Computed values

TaN(100) (cubic, clean, distorted), surface Ta atom (bonded to 5 N, and to O and N of the adsorbate; 0.2 Å below the adsorbate-free surface's top heavy atom) beside intact adsorbed N2O, areal coverage of 0.65 per square nanometer; PBEsol ΔSCF on r2SCAN+rVV10 geometries (remark: its lab check passed, but had no case like this; the thin slab distorts; the surface is metastable, as it has a lower form; the slab is probably too thin, so it may be 0.4 eV off; its calibration, in a metal, may not carry over; at best metastable, as a reacted form is lower); core-level Ta 4f7/2 binding energy (from the Fermi level, calibrated to one measured line): 24.42 eV